According to r2SCAN meta-GGA, PdNb2Se3S3 in Cm (remark: doubtful: it includes the strain energy of another functional's geometry) has an energy of mixing from PdNb2S6 and PdNb2Se6 in the C2/m structure of -2.009 meV/atom.